According to PET-MAD-S 1.6 (machine-learned potential), ORa (P63/mmc, No. 194) has an elastic Debye temperature of 160.7 K.
According to OFR2, GeSSb4Te6 (P-3m1, No. 164) (remark: doubtful: it includes the strain energy of another functional's geometry) has a formation energy of -0.14 eV/atom.
According to rVV10, Cl4H2Sn2 (P21/c, No. 14) has a hole mass (harmonic mean over directions) of 1.817 m_e.
At the DFT-HSE06 level, SrCaAg2O4 (C2/m) shows a formation energy of -1.48 eV/atom.